Simulation summary

| crystal | symmetry | method | bulk modulus [GPa] |
|---|---|---|---|
| Cd₃HgZn₆S₁₀ | Pm, no. 6 | Stillinger-Weber (force field) | 83 |
| MgCdTi₂N₄ | Pc, no. 7 | PET-OMat-S+D3(BJ) (machine-learned potential) | 145 |
| Na₂ScSbSe₂S₂ | P2/m, no. 10 | PBEsol | 46 |
| Ca₃LaPt₂Si₂ | Pm, no. 6 | PBEsol | 59 |
| SrAuAg₂ | R3m, no. 160 | PET-OMat-S (machine-learned potential) | 42 |
| rock-salt CoC | - | PBEsol | 342 |
| BaCaZnIn | F-43m, no. 216 | PBEsol | 31 |
| CsK2Br3 | Immm | PET-OMat-S (machine-learned potential) | 12 |